r2SCAN+rVV10 run on single Pt adatom at an A step (with a square microfacet) of Mg(0001) (remark: the adatom is metastable, as it's lower once it enters or rearranges the surface) finished: distance to the nearest Mg atom at the step's foot = 2.50 Å, absolute value of the Hirshfeld magnetic moment at the step's foot = 0.00 Bohr magnetons